According to HSE06 on r2SCAN+rVV10 geometries, the 180° domain wall on (11-20) in wurtzite CuBr (the armchair inversion boundary) (remark: not checked against measurements; the functionals may have ended in unlike forms of the wall; a lower form on the path isn't counted) has a domain wall energy of 144.2 mJ/m².